Simulation summary

Nb2PdSe2S4 [C2/m] / r2SCAN+rVV10 / layer thickness between outermost nuclei: 3.64 Å / layer spacing in the crystal: 5.96 Å / shortest contact between layers: 3.41 Å
vanadium(II) bromide (VBr2) [P-3m1] / r2SCAN+U+rVV10 / layer thickness between outermost nuclei: 3.01 Å / layer strain when freed: 0.0 % / layer spacing in the crystal: 6.22 Å / shortest contact between layers: 3.86 Å
KH7C3O3 [C2/m] / r2SCAN+rVV10 / layer thickness between outermost nuclei: 7.52 Å / layer spacing in the crystal: 8.86 Å / shortest contact between layers: 2.21 Å
C18H10FeN6Pd [Pnnm] / r2SCAN+rVV10 / layer thickness between outermost nuclei: 13.54 Å / layer spacing in the crystal: 8.48 Å / shortest contact between layers: 2.89 Å
cadmium fluorosulfate (CdS2O6F2) [P-3] / r2SCAN+rVV10 / layer thickness between outermost nuclei: 6.46 Å / layer strain when freed: -0.3 % / layer spacing in the crystal: 6.89 Å / shortest contact between layers: 2.99 Å
NiO2 [P-3m1] / r2SCAN+U+rVV10 / layer thickness between outermost nuclei: 1.89 Å / layer strain when freed: -0.2 % / layer spacing in the crystal: 4.35 Å / shortest contact between layers: 2.94 Å
MgGeBr4 [C2/m] / r2SCAN+rVV10 / layer thickness between outermost nuclei: 3.14 Å / layer strain when freed: 0.0 % / layer spacing in the crystal: 6.27 Å / shortest contact between layers: 3.83 Å
Hg2BrF [Cm] / r2SCAN+rVV10 / layer thickness between outermost nuclei: 2.62 Å / layer spacing in the crystal: 4.44 Å / shortest contact between layers: 3.08 Å
AuPS2 [Pm] / r2SCAN+rVV10 / layer thickness between outermost nuclei: 2.96 Å / layer spacing in the crystal: 4.92 Å / shortest contact between layers: 3.39 Å
ZnSn4Sb5 [R3m] / r2SCAN+rVV10 / layer thickness between outermost nuclei: 17.25 Å / layer strain when freed: 0.0 % / layer spacing in the crystal: 20.85 Å / shortest contact between layers: 3.36 Å
Cs4PaO4 [C2/m] / r2SCAN+rVV10 / layer thickness between outermost nuclei: 7.24 Å / layer spacing in the crystal: 11.58 Å / shortest contact between layers: 5.64 Å
HfTeSe4 [P2/m] / r2SCAN+rVV10 / layer thickness between outermost nuclei: 3.19 Å / layer strain when freed: 0.0 % / layer spacing in the crystal: 6.17 Å / shortest contact between layers: 3.72 Å